Computed values

We ran r2SCAN+SOC on the point defect Cd_Sb (9-fold site) in Ba1 Pd6 Sb4 in P-6m2, hexagonal (1 in 12) and found that its density of states within about 0.4 eV of the Fermi energy is 0.462 states/eV per atom.
When Mo5 V2 (001) in C2/m, monoclinic (6.8 Å film) is calculated with hybrid DFT (HSE06), the calculated band-gap energy is 0.0 eV.
We ran hybrid DFT (HSE06) on the point defect V_Pd^{0} (site 5 of 5) in Au1 Bi1 Pd14 in P4/mmm, tetragonal (32-atom cell) and found that its density of states within about 0.4 eV of the Fermi energy is 0.884 states/eV per atom.
When Hf2 In1 N6 Sc3 in Pm, monoclinic is calculated with DFT (r2SCAN), the a is 5.568 Å, the b-axis lattice constant is 3.205 Å and the c is 7.858 Å.